First-principles data

Q: What does r2SCAN meta-GGA give for wurtzite CdS (P63mc) (at 1.5 GPa)?
A: The unit-cell parameter a is 4.135 Å, the lattice parameter c is 6.723 Å, the crystallographic density D_x is 4.820 g/cm³, the mean nearest-neighbour distance is 2.527 Å, the shortest Cd–neighbor distance in the first coordination shell is 2.527 Å and the longest Cd bond length in the first coordination shell is 2.533 Å.
In experiments on CdS (greenockite, hexagonal, P63mc) at ambient pressure, the density is 4.82 g/cm³. In experiments on CdS (hexagonal, P63mc) at ambient pressure, a = 4.135, c = 6.749 Å.

Task: estimate the r2SCAN meta-GGA result for Mg2HfZrN4 (P2/m) (+2.4% biaxial strain in the (010) plane).
Answer: unit-cell parameter a 5.565 Å, cell parameter along the b axis 3.167 Å, lattice parameter c 5.663 Å, crystallographic density D_x 6.621 g/cm³, mean nearest-neighbour distance 2.240 Å and shortest Zr–neighbor distance in the first coordination shell 2.226 Å

Task: estimate the rMS-RPBEl result for Ti2Se3Te (P-6m2).
Answer: calculated electronic band gap 0.00 eV

Task: estimate the WC result for CaMoB4 (P6/mmm).
Answer: near-Fermi-level density of states (DOS, window half-width ≈ 0.2 eV) 0.210 states/eV per atom

Task: estimate the WC result for NaC2N2Br (C2/m).
Answer: enthalpy of formation 0.16 eV per atom

Task: estimate the HSE12 result for Ba4MgSe5 (R-3m).
Answer: calculated electronic band gap 2.93 eV

Task: estimate the SOGGA result for LaYCuZn (F-43m) (remark: without LO-TO splitting).
Answer: highest Γ-point phonon frequency 140 cm^-1

Task: estimate the GGA-PBEsol result for VFeSb (P6_3/mmc) (+3% uniaxial strain along [1-100]).
Answer: average volume per atom 14.2 Å3/atom

Q: What does r2SCAN meta-GGA give for sodium zinc arsenate (I-4) (+1% uniaxial strain along [100])?
A: The total energy per atom referenced to zero strain is 0.144 meV per atom and the σ_uniaxial (tensile > 0) is 0.328 GPa.

Task: estimate the HSEsol result for Sc2InGa2N5 (I4mm) (on the lattice of Sc2InAl2N5).
Answer: calculated minimum direct energy gap 1.958 eV

Q: What does HSE06 hybrid DFT give for HfIr4Al3 (P4/mmm)?
A: The calculated electronic band gap is 0.00 eV.

Task: estimate the HSE06+D3(BJ) result for Ir2RhP3I5Cl (Cm).
Answer: calculated electronic band gap 0.77 eV